Computed values

1. rhombohedral PbSiSb<sub>2</sub> (R3m): SCAN density of states N(E) averaged over approximately E<sub>F</sub> ± 0.2 eV 0.441 states/eV per atom, average band velocity magnitude at E<sub>F</sub> 7.123 10⁵ m/s
2. alpha-tin: DFT-PBEsol incompressibility 43 GPa [measured: bulk modulus 42.6 GPa (α (diamond cubic))]
3. Ni2Bi3 (P-3m1): PET-OMat-S (machine-learned potential) Hill-averaged shear modulus G<sub>H</sub> 9.46 GPa, Young's modulus (Voigt–Reuss–Hill average) 26.99 GPa, C11 81.99 GPa, C12 56.83 GPa, C13 52.27 GPa, C33 69.35 GPa
4. rhombohedral KLiNb<sub>2</sub>O<sub>6</sub> (R3): GW (G₀W₀@PBE) calculated lowest direct band-gap energy E<sub>dir</sub> 4.177 eV
5. monoclinic In<sub>2</sub>GaSe<sub>2</sub>S (Cm): PBE+D3(BJ) mean atomic volume 26.7 Å^3/atom
6. cubic Sr<sub>3</sub>AsBi (Pm-3m): DFT (r2SCAN) calculated VBM–CBM gap 0.21 eV
7. tetragonal CuZn<sub>2</sub>ScS<sub>4</sub> (I-42m): PET-MAD-S 1.6 (machine-learned potential) (remark: without LO-TO splitting) top zone-centre optical mode 363 cm-1
8. orthorhombic SnSi<sub>3</sub>O<sub>8</sub> (Immm), -3% biaxial strain in the (001) plane: HSE06@PBE calculated VBM–CBM gap 6.04 eV